Crystal & Space group & Case & Method & Result \\
\hline
ZrTi$_{5}$ intermetallic & P$\bar{6}$m2 & +1% uniaxial strain along [11-20] & EAM (force field) & strain-induced change in total energy 0.458 meV per atom; applied uniaxial stress (σ > 0 for tension) 0.761 GPa \\
Mg2Cd6S3Se5 & Cm & +2% biaxial strain in the (001) plane, other dimensions held & GGA-PBE & electron effective mass 0.11 m₀ \\
Sn$_{2}$SeTe & R$\bar{3}$m & on the lattice of Pb2SeTe & GGA-PBEsol & ⟨d$_{NN}$⟩ 3.102 Å; average of the 6 shortest interatomic distances from the Sn site 3.136 Å \\
hafnium zirconium nickel silicide (Hf$_{2}$ZrNiSi$_{4}$) & Pm & - & GGA-PBE & ρ 7.725 g cm⁻³; ⟨d$_{NN}$⟩ 2.485 Å; a-axis lattice constant 5.118 Å; unit-cell parameter b 3.750 Å; c lattice constant 7.035 Å; angle between the a and c axes of the conventional cell 99.73 ° \\